DFT results

- amorphous InGaZnO4 (cooled at 270 K/ps), In atom (bonded to 5 O; to 6 O without the defect; 2.55 Å from the defect) at an O vacancy (charge 0; the missing O was bonded to 2 In and 1 Ga; nearest metals Ga at 1.6 Å, In at 1.7 Å, In at 2.5 Å, In at 3.5 Å and In at 3.5 Å): HSE06 on r2SCAN geometries (remark: such values missed their lab check, which had only other elements; a learned potential made the glass) QCC C_Q for In-115 286 MHz